At the a hydrogen-like model (on r²SCAN's band mass) level, interstitial Al in monoclinic Cu2GeS3 (Cc) (remark: a hydrogen-like estimate) shows a depth of the donor charge transition level from the CBM of 0.02 eV.

According to RPBE, NbW (Cmmm) has an adsorption energy of atomic oxygen at the GGA-RPBE level of -1.81 eV.

At the r²SCAN+U level, Ca4Ti4O11 (P1) shows a max. atomic moment of 0.69 μ_B, a magnetisation μ0M of 0.00 T and an energy change from FM to the most stable non-FM ordering of -28 meV per magnetic atom.

According to the study of a defect in HSE06 (with r²SCAN's lattice and size correction), a vanadium-on-hafnium substitution in monoclinic HfO2 (P21/c) has a depth of the defect donor level from the conduction band edge (HSE06 hybrid functional) of 4.25 eV, a HSE06 defect acceptor level above the VBM of 2.30 eV and a HSE06 energy separation between the deepest defect level and the nearest band edge of 2.30 eV.

According to r2SCAN meta-GGA, a (1 3 1)-oriented surface of Ga5Ge (Cmmm) has an E_surf of 0.27 J m-2.

At the DFT (PBEsol) level, Zr2ZnN (Cmcm) shows an E_f of -1.15 eV per atom.

At the DFT (PBEsol) level, a neutral missing gallium atom (V_Ga) in ZrAuGa2 (P4/mmm) (Ga-rich regime) shows an E_f of 1.77 eV.

According to r²SCAN+rVV10, a (11-21)-oriented surface of LiGa5 (P6/mmm) (remark: perhaps lowered by a distortion) has an E_surf of 0.22 J m-2.

According to HSE06 hybrid DFT, Ag16Cd7TcSi8O32 (P1) has a calculated bandgap of 0.82 eV.

At the r2SCAN meta-GGA level, Bi3AsSe3 (R3m) shows an E_f of -0.29 eV per atom.

According to r²SCAN+rVV10, the (041) surface of realgar (As4S4) (P21/c) has an E_surf of 0.17 J m-2.

At the the study of adsorption in HSE06+D4 (starting from r²SCAN's structures) level, a (11-22)-oriented surface of Zr5Sn3O (P63/mcm) shows a ΔE_ads of H (HSE06-D4) of -1.34 eV.

At the r2SCAN meta-GGA level, Ti4MoIr3 (I4/mmm) shows a shear modulus of 85 GPa and a Young's modulus E of 228 GPa.

According to the study of a defect in HSE06 (with r²SCAN's lattice and size correction), a scandium-on-titanium substitution (Sc_Ti) in Ga2Ti2O7 (P21/c) has a depth of the defect donor level from the conduction band edge (HSE06 hybrid functional) of 3.52 eV, a HSE06 defect acceptor level above the VBM of 1.62 eV and a HSE06 energy separation between the deepest defect level and the nearest band edge of 1.62 eV.

According to r²SCAN+rVV10, the (001) surface of In31RuTe16S32 (Cm) (remark: may be polar) has an E_surf of 0.54 J m-2.

According to the study of adsorption in HSE06 (starting from r²SCAN's structures), a (10-10)-oriented surface of HfIr3B4 (P63/m) has a HSE06 ΔE_ads(H) of -0.86 eV, a HSE06 ΔE_ads(S) of -3.062 eV and a difference in adsorption energies (H minus S) at the HSE06 level of 2.20 eV.